| Crystal | Symmetry | Case | Theory | Remark | Result | experimental value |
|---|---|---|---|---|---|---|
| rhombohedral BiAsSe2Te | R3m, no. 160 | two-dimensional crystal, thickness of 3 layers | HSE06@PBE | - | calculated smallest valence-to-conduction band gap at the same k-point 0.830 eV | - |
| Ti2MoSi6 | C222 | - | DFT-PBE | - | lattice constant a 4.710 Å; b-axis length 8.166 Å; c-axis length 6.515 Å | - |
| rhombohedral Al5P4As | R3m, no. 160 | - | DFT-PBE | - | volume 21.4 Å3/atom | - |
| TaS2 | - | two-dimensional crystal | DFT-PBE | doubtful | D(E) averaged from about 0.4 eV below to about 0.4 eV above EF 0.614 states/eV per atom | - |
| trigonal In3PAs2 | P3m1, no. 156 | (11-20) facet, slab thickness = 8.5 Å | HSEsol | - | ionization energy 5.47 eV | - |
| SiSn | F-43m | neutral Si-on-Sn antisite, 32-atom cell, Sn-rich | DFT-r2SCAN | - | formation energy -0.28 eV | - |
| monoclinic Ni3Te2 | P21/m, no. 11 | (010) facet, slab thickness = 3.8 Å | DFT-PBE | - | D(E) averaged from about 0.2 eV below to about 0.2 eV above EF 0.885 states/eV per atom | - |
| orthorhombic Mo3Al | Immm, no. 71 | (010) facet, slab thickness = 8.8 Å | r2SCAN+rVV10 | - | work function 4.88 eV | - |
| cubic Ta | Im-3m, no. 229 | - | DFT-PBE | - | lattice constant a 3.319 Å; ρ 16.44 g/cc; average nearest-neighbor distance 2.874 Å; minimum distance between any two atoms 2.874 Å | a = 3.305 Å (bcc), density = 16.6 g/cm³ (cubic) |
| monoclinic SnSiO4 | C2, no. 5 | - | DFT-PBE | - | avg. distance from Sn to its 4 NNs 1.967 Å | - |
| Sn3Si3Ge10 | Imm2 | Al substituting for Sn (next to 2 Ge and 2 Si), 1 in 6 | DFT-PBE | - | lattice constant a 8.278 Å; b-axis length 8.271 Å; c-axis length 11.69 Å; average bond length at the dopant site (4 nearest neighbors) 2.500 Å; relative change in mean atomic volume -1.538 % | - |
| cubic Y3ScCu4 | Im-3m, no. 229 | - | DFT-PBE | - | lattice constant a 6.861 Å | - |
| Cu5Ag3 | I4/mmm | - | WC | - | volume 13.6 Å3/atom | - |
| trigonal CdHgSeTe | P3m1, no. 156 | - | DFT-PBEsol | doubtful: it includes the strain energy of another functional's geometry | formation energy -0.28 eV atom⁻¹ | - |
| Ga4TeSe2S | P3m1 | - | PBE+D3(BJ) | - | lattice constant a 3.818 Å; c-axis length 16.09 Å | - |
| B20 NiSi | P213 | (001) surface, 4.5 Å film | DFT-r2SCAN | - | work function 4.80 eV | NiSi (Pnma): work function = 4.84 eV |
| orthorhombic Fe2PtPd | Pmmm, no. 47 | - | DFT-PBEsol | - | wavenumber of the lowest-lying optical phonon at the Brillouin zone centre (negative if imaginary) 91.48 cm-1 | - |
| monoclinic Pb3ZrTi2O9 | Pm, no. 6 | neutral v_Pb center (6-fold site), supercell size: 30 atoms | DFT-r2SCAN | - | calculated widest gap in the density of states around EF 1.373 eV; calculated energy of the lowest unoccupied state relative to the highest occupied state 1.160 eV | - |
| germanane (GeH) | P-3m1, no. 164 | two-dimensional crystal, thickness of 3 layers | MS2 | - | CBM effective mass 0.07 mₑ | - |
| trigonal Al3PAs2 | P3m1, no. 156 | (11-20) facet, slab thickness = 9.9 Å | DFT-r2SCAN | doubtful: it includes the strain energy of another functional's geometry | γ_surf 0.91 J/m^2 | - |
| orthorhombic LiSbF2Br2 | Pmn21, no. 31 | - | DFT-PBEsol | - | volume 20.0 Å3/atom | - |
| wurtzite CdS | P63mc, no. 186 | Br_S center, 25% Br-doped | DFT-PBEsol | doubtful | total spin magnetic moment of the cell 0.002 Bohr magnetons; maximum spin magnetic moment on a single atom 0.001 Bohr magnetons | - |
| hexagonal Zr3Au4Pb2 | P-62m, no. 189 | - | SevenNet-l3i5 (machine-learned potential) | - | formation energy -0.21 eV atom⁻¹ | - |
| monoclinic TiPdSi2 | P21/m, no. 11 | (010) facet, slab thickness = 5.3 Å | DFT-PBE | - | average nearest-neighbor distance 2.444 Å; film thickness (nucleus to nucleus) 4.105 Å; minimum distance between any two atoms 2.359 Å | - |
| trigonal InGaPSb | P3m1, no. 156 | (11-20) facet, slab thickness = 4.3 Å | DFT-PBE | - | EA 3.79 eV | - |
| trigonal SiGe | P3m1, no. 156 | (11-20) facet, H-passivated thin film, t = 6.0 Å | r2SCAN+SOC | - | ionization energy 4.91 eV | - |
| monoclinic ThPd4Al8 | C2/m, no. 12 | Fe_Pd center, substituted fraction x = 1/8 | DFT-PBEsol | - | energy of substitution 1.11 eV | - |
| monoclinic ZnCd4SSe2Te2 | Cm, no. 8 | - | DFT-PBE | - | calculated E_gap 0.37 eV | - |
| TiSnS2Te2 | P3m1 | neutral Te vacancy (next to 3 Ti), 24-atom cell | DFT (LDA) | - | D(E) averaged from about 0.4 eV below to about 0.4 eV above EF 0.641 states/eV per atom | - |
| rhombohedral PtPd2Ni | R3m, no. 160 | - | MACE-MPA-0 (machine-learned potential) | - | volume 14.5 Å3/atom | - |
| CoPt2NiSi4 | Pm | neutral Si vacancy (site 2 of 4), 32-atom cell | DFT-r2SCAN | - | D(E) averaged from about 0.4 eV below to about 0.4 eV above EF 0.301 states/eV per atom | - |
| monoclinic Ga3Al2As4Sb | Cm, no. 8 | Pb_Ga center (site 1 of 3), substituted fraction x = 1/9 | r2SCAN+rVV10 | doubtful | total spin magnetic moment of the cell 0.111 Bohr magnetons; maximum spin magnetic moment on a single atom 0.014 Bohr magnetons | - |